First-principles data

- As4BeCdGe2 (I-4): WC (remark: doubtful: the gap is so narrow that the bands may be inverted) hole effective mass m_h* harmonically averaged over directions 0.067 mₑ
- AgH4MoNO4 (I-4): B1WC computed minimum direct energy gap 4.752 eV
- GaBiO4 (Cmmm), +4.5% shear strain between [100] and [001]: MACE-MPA-0 (machine-learned potential) (remark: without LO-TO splitting) ω_max(Γ) 603 cm^-1
- Mg3ZnO4 (Pmmm), -1.2% biaxial strain in the (001) plane: rigid-ion Morse (force field) elastic strain energy 3.026 meV/atom, mean in-plane normal stress in the tension-positive convention -4.365 GPa